LAK predicts that MgCd4HgSe3S3 [Cm, no. 8] (remark: doubtful: it includes the strain energy of another functional's geometry) has an energy relative to the composition-weighted average of MgCd4HgSe6 and MgCd4HgS6 in their Cm forms of 12.38 meV/atom.